Calculated properties

According to mBEEF, the (111) surface of Co3Ni (Pm-3m) (8.0 Å film) has a vacuum work function of 4.87 eV.

At the r2SCAN+rVV10 level, Mn1 O6 Pd2 (P-31m) shows a lattice constant a of 5.163 Å and a c-axis lattice parameter of 4.269 Å.

According to LDA, neutral interstitial Al in Al2 C2 Ta3 Zr1 (P3m1) (vs. pure elements, 32 atoms/cell) (remark: doubtful: it includes the strain energy of another functional's geometry) has a ΔE_f of 0.84 eV.

According to HSEsol, the (010) surface of Hf2NiSi2 (C2/m) (7.7 Å film) has a vacuum work function of 4.32 eV.

At the TASK level, a sheet of Cd1 I6 Pb2 (P-31m) (layer count 2) shows an EA of 3.12 eV.

According to r2SCAN+D3(BJ), a sheet of Re1 S1 Te1 (P-1) (layer count 3) has an energy of cleavage of 0.46 J/m².

At the HSE level, a neutral vacancy on the F sublattice (site 2 of 3) in F7 Fr1 Y2 (Cmmm) (vs. pure elements, 30 atoms/cell) (remark: doubtful: it includes the strain energy of another functional's geometry) shows a ΔE_f of 6.81 eV.

According to GGA-PBEsol, the (1 0 0) surface of Ca1 Mn1 Ru1 Si2 (I-4m2) (4.0 Å slab) has a vacuum work function of 3.66 eV.

At the GGA-PBEsol level, Fe1 Pt6 (Immm) shows a volume of 14.6 A^3/atom.

According to r²SCAN, Pd8 S1 Se1 (P-4) has a formation energy per atom of -0.20 eV/atom.

According to HSE, a neutral Si vacancy (8-fold site) in Ca2AuZn4Si3 (P-4m2) (30-atom cell) has a N(E) within ~0.4 eV of E_F of 0.264 states/eV per atom.

At the HISS level, the (0 1 0) surface of Br3 Cs1 In1 (P-1) (15.0 Å slab) shows a theoretical direct gap E_g,dir of 4.160 eV.

According to r²SCAN, the (10-10) surface of BaCuO2 (barium cuprate) (P3121) (11.4 Å slab) has a surface energy σ of 0.73 J/m².

At the HSE level, the (1 1 0) surface of K2 Li2 Sn1 Te4 (Fmm2) (8.6 Å slab) shows an ionization potential of 6.07 eV.

At the r²SCAN level, Zr at the Ta position in Nb1 Rh1 Ta1 Ti1 (F-43m) (sublattice concentration 1/8) shows a lattice constant a of 6.383 Å, an average distance from the dopant site to its 8 nearest neighbors of 2.789 Å and a volume change per atom of 0.635 %.

According to optB88-vdW, the (1 0 0) surface of In1 Pt1 Rh1 Sc1 (I-4m2) (10.7 Å slab) has a vacuum work function of 4.19 eV.